{"formula": "monoclinic zirconium oxide", "case": "lanthanum–hydrogen defect pair (La_Zr–H_i), defect charge -2, C1 point symmetry", "xc": "RPBE at r2SCAN's lattice", "average distance between the defect H and its 2 neighbouring Zr atoms in a supercell of 72 lattice sites sampled at a single k-point [Å]": 2.091}